Computed values

- SrPdGa₃ [Cmcm, No. 63], uniaxial strain ∥ [100]: +3%: MS2 density of states within about 0.2 eV of the Fermi energy 0.298 states/eV per atom
- rock-salt SnP [Fm-3m]: SCAN density of states within about 0.2 eV of the Fermi energy 0.317 states/eV per atom, ⟨vF⟩ 14.06 10⁵ m/s